Simulation summary

GGA-PBEsol run on YScSe2 (yttrium scandium selenide) (space group P4/mmm, no. 123) finished: bulk resistivity × MFP, directional mean = 9.851 10⁻¹⁶ Ω m², basal-plane ρλ = 9.824 10⁻¹⁶ Ω m², (ρλ)_c = 9.907 10⁻¹⁶ Ω m², Poisson's ratio (Voigt–Reuss–Hill average) = 0.312, longitudinal sound speed in the polycrystalline material = 4.951 km s⁻¹, polycrystalline shear wave velocity = 2.585 km s⁻¹
GGA-PBEsol run on CaTiNi2 intermetallic (space group P4/mmm, no. 123) finished: bulk resistivity × MFP, directional mean = 11.64 10⁻¹⁶ Ω m², basal-plane ρλ = 10.25 10⁻¹⁶ Ω m², (ρλ)_c = 15.99 10⁻¹⁶ Ω m², Poisson's ratio (Voigt–Reuss–Hill average) = 0.308, longitudinal sound speed in the polycrystalline material = 5.228 km s⁻¹, polycrystalline shear wave velocity = 2.751 km s⁻¹
GGA-PBEsol run on VZn2Ga intermetallic (space group P4/mmm, no. 123) finished: bulk resistivity × MFP, directional mean = 16.51 10⁻¹⁶ Ω m², basal-plane ρλ = 16.10 10⁻¹⁶ Ω m², (ρλ)_c = 17.39 10⁻¹⁶ Ω m², Poisson's ratio (Voigt–Reuss–Hill average) = 0.245, longitudinal sound speed in the polycrystalline material = 5.675 km s⁻¹, polycrystalline shear wave velocity = 3.297 km s⁻¹
GGA-PBEsol run on IrRh2Pt (space group I4/mmm) finished: bulk resistivity × MFP, directional mean = 4.481 10⁻¹⁶ Ω m², basal-plane ρλ = 4.091 10⁻¹⁶ Ω m², (ρλ)_c = 5.538 10⁻¹⁶ Ω m², Poisson's ratio (Voigt–Reuss–Hill average) = 0.267, longitudinal sound speed in the polycrystalline material = 5.606 km s⁻¹, polycrystalline shear wave velocity = 3.160 km s⁻¹
GGA-PBEsol run on Zr2MgIn intermetallic (space group I4/mmm, no. 139) finished: bulk resistivity × MFP, directional mean = 11.60 10⁻¹⁶ Ω m², basal-plane ρλ = 9.332 10⁻¹⁶ Ω m², (ρλ)_c = 22.55 10⁻¹⁶ Ω m², Poisson's ratio (Voigt–Reuss–Hill average) = 0.314, longitudinal sound speed in the polycrystalline material = 4.671 km s⁻¹, polycrystalline shear wave velocity = 2.432 km s⁻¹
GGA-PBEsol run on BaAuIn intermetallic (space group P-6m2, no. 187) finished: bulk resistivity × MFP, directional mean = 15.81 10⁻¹⁶ Ω m², basal-plane ρλ = 16.75 10⁻¹⁶ Ω m², (ρλ)_c = 14.22 10⁻¹⁶ Ω m², Poisson's ratio (Voigt–Reuss–Hill average) = 0.349, longitudinal sound speed in the polycrystalline material = 2.694 km s⁻¹, polycrystalline shear wave velocity = 1.298 km s⁻¹
GGA-PBEsol run on BaLuTe2 (barium lutetium telluride) (space group R-3m, no. 166) finished: bulk resistivity × MFP, directional mean = 21.56 10⁻¹⁶ Ω m², basal-plane ρλ = 19.77 10⁻¹⁶ Ω m², (ρλ)_c = 26.30 10⁻¹⁶ Ω m², Poisson's ratio (Voigt–Reuss–Hill average) = 0.274, longitudinal sound speed in the polycrystalline material = 3.416 km s⁻¹, polycrystalline shear wave velocity = 1.907 km s⁻¹
GGA-PBEsol run on La2N (lanthanum nitride) (space group P-3m1, no. 164) finished: bulk resistivity × MFP, directional mean = 16.32 10⁻¹⁶ Ω m², basal-plane ρλ = 14.30 10⁻¹⁶ Ω m², (ρλ)_c = 22.77 10⁻¹⁶ Ω m², Poisson's ratio (Voigt–Reuss–Hill average) = 0.375
GGA-PBEsol run on MoGeSi (space group I4mm) finished: bulk resistivity × MFP, directional mean = 54.19 10⁻¹⁶ Ω m², basal-plane ρλ = 61.24 10⁻¹⁶ Ω m², (ρλ)_c = 44.05 10⁻¹⁶ Ω m², Poisson's ratio (Voigt–Reuss–Hill average) = 0.170, longitudinal sound speed in the polycrystalline material = 7.384 km s⁻¹, polycrystalline shear wave velocity = 4.658 km s⁻¹
GGA-PBEsol run on PdAuAgCu intermetallic (space group P4mm, no. 99) finished: bulk resistivity × MFP, directional mean = 10.16 10⁻¹⁶ Ω m², basal-plane ρλ = 9.736 10⁻¹⁶ Ω m², (ρλ)_c = 11.14 10⁻¹⁶ Ω m², Poisson's ratio (Voigt–Reuss–Hill average) = 0.379, longitudinal sound speed in the polycrystalline material = 4.077 km s⁻¹, polycrystalline shear wave velocity = 1.797 km s⁻¹
GGA-PBEsol run on Ba2CuZn intermetallic (space group R3m, no. 160) finished: bulk resistivity × MFP, directional mean = 17.97 10⁻¹⁶ Ω m², basal-plane ρλ = 15.36 10⁻¹⁶ Ω m², (ρλ)_c = 27.23 10⁻¹⁶ Ω m², Poisson's ratio (Voigt–Reuss–Hill average) = 0.320, longitudinal sound speed in the polycrystalline material = 2.250 km s⁻¹, polycrystalline shear wave velocity = 1.159 km s⁻¹
GGA-PBEsol run on ScYPt2 intermetallic (space group P4/mmm, no. 123) finished: bulk resistivity × MFP, directional mean = 8.834 10⁻¹⁶ Ω m², basal-plane ρλ = 8.840 10⁻¹⁶ Ω m², (ρλ)_c = 8.820 10⁻¹⁶ Ω m², Poisson's ratio (Voigt–Reuss–Hill average) = 0.362, longitudinal sound speed in the polycrystalline material = 4.063 km s⁻¹, polycrystalline shear wave velocity = 1.887 km s⁻¹